DFT results

formula, case, method, remark, result
the reaction BF2* → BF* + F* on Rh(211), -, RPBE//rev-vdW-DF2, -, activation energy (E_a) relative to the adsorbed reactant state 0.91 eV
"loss of one H atom from adsorbed NH3 to the surface, forming NH2* and H*, on Si-terminated CoSi2(111)", -, r2SCAN+rVV10//rev-vdW-DF2, "the same calculation in rev-vdW-DF2 missed its lab check; a stray imaginary mode, so a lower structure may lie near", activation energy (E_a) relative to the adsorbed reactant state 1.00 eV; transition-state energy referenced to the vapor-phase reactant -0.08 eV
elementary step CH2CCHC(CH2)O* + * → CH2CCHCCH2* + O* on Mo(111), -, optB88-vdW//rev-vdW-DF2, the same calculation in rev-vdW-DF2 missed its lab check, activation energy (E_a) relative to the adsorbed reactant state 0.92 eV
the reaction CCHCCHCHCC* → CHCCHCHCC* + C* on Ru(10-11), -, r2SCAN+rVV10//rev-vdW-DF2, the same calculation in rev-vdW-DF2 missed its lab check, activation energy (E_a) relative to the adsorbed reactant state 0.95 eV
CF3C(O)2CHC(CF3)O* → CHC(CF3)O* + CF3C(O)O* on Ir(111), -, optB88-vdW//rev-vdW-DF2, the same calculation in rev-vdW-DF2 missed its lab check, activation energy (E_a) relative to the adsorbed reactant state 0.16 eV
surface reaction cyclo[CH(SiH)CHCHCHCH](ads) → Cp(ads) + SiH(ads) on tetragonal MoSi2(112) with Si termination, -, rev-vdW-DF2, this method missed its lab check; the surface itself rearranges; the saddle has no imaginary mode on a rigid slab, activation energy (E_a) relative to the adsorbed reactant state 0.68 eV
Co(CH2CHCH2)(CO)* dissociation into Co(CO)* and CH2CHCH2* on the Al/Co-terminated CoAl(110) surface, -, r2SCAN+rVV10//rev-vdW-DF2, "the same calculation in rev-vdW-DF2 missed its lab check; a structure isn't fully relaxed; the energy of spin polarization is rev-vdW-DF2's; may be too high, as its change with spin is borrowed; the slab's lower magnetic state isn't used", activation energy (E_a) relative to the adsorbed reactant state 1.12 eV
reaction iPr-amd* → CH3CH(CH2)NC(CH3)NCH(CH3)CH3* + H* on Al-terminated θ-CuAl2(001), "iPr-amd: N,N'-diisopropylacetamidinate", r2SCAN+rVV10//rev-vdW-DF2, the same calculation in rev-vdW-DF2 missed its lab check, activation energy (E_a) relative to the adsorbed reactant state 1.40 eV
AlH(CH3)2(ads) → AlH(CH3)(ads) + CH3(ads) on Al3Ta(110) with Al termination, -, RPBE//rev-vdW-DF2, -, activation energy (E_a) relative to the adsorbed reactant state 0.49 eV; transition-state energy referenced to the vapor-phase reactant -0.52 eV
the reaction TaCl3* → TaCl2* + Cl* on N-terminated ε-TaN(10-11), -, rev-vdW-DF2, this method missed its lab check, activation energy (E_a) relative to the adsorbed reactant state 0.24 eV; transition-state energy referenced to the vapor-phase reactant -5.44 eV
reaction Ru(chd)(CO)3* → Ru(chd)(CO)2* + CO* on Ru/Si-terminated CsCl-type RuSi(110), "chd: 1,3-cyclohexadiene", optB88-vdW//rev-vdW-DF2, the same calculation in rev-vdW-DF2 missed its lab check; DFT didn't follow the whole path; the saddle is mainly another motion than the bond's breaking, activation energy (E_a) relative to the adsorbed reactant state 0.19 eV; transition-state energy referenced to the vapor-phase reactant -0.53 eV
elementary step CH3CHC* → CH2CHC* + H* on the Si-terminated (011) surface of IrSi (axes b < a < c), -, RPBE//rev-vdW-DF2, -, activation energy (E_a) relative to the adsorbed reactant state 1.04 eV
elementary step H2O* + * → OH* + H* on W(110), -, r2SCAN+rVV10//rev-vdW-DF2, the same calculation in rev-vdW-DF2 missed its lab check, activation energy (E_a) relative to the adsorbed reactant state 0.44 eV; transition-state energy referenced to the vapor-phase reactant -0.41 eV
H-elimination step BH2OCH(CH2N(CH3)2)(CH3)(ad) → BHOCH(CH2N(CH3)2)(CH3)(ad) + H(ad) on Cu(111), -, optB88-vdW//rev-vdW-DF2, the same calculation in rev-vdW-DF2 missed its lab check, activation energy (E_a) relative to the adsorbed reactant state 0.36 eV; transition-state energy referenced to the vapor-phase reactant -0.28 eV
reaction MoCp2* → Mo(Cp)* + (Cp)* on Si-terminated Mo3Si(110), -, rev-vdW-DF2, this method missed its lab check, activation energy (E_a) relative to the adsorbed reactant state 0.24 eV
the reaction ZrCl3* → ZrCl2* + Cl* on Si-terminated ZrSi2(021) (axes c < a < b), -, optB88-vdW//rev-vdW-DF2, the same calculation in rev-vdW-DF2 missed its lab check, activation energy (E_a) relative to the adsorbed reactant state 0.94 eV
elementary step CO2* → CO* + O* on the Si-terminated (011) surface of MnP-type RhSi (axes b < a < c), -, RPBE//rev-vdW-DF2, -, activation energy (E_a) relative to the adsorbed reactant state 0.61 eV; transition-state energy referenced to the vapor-phase reactant 0.53 eV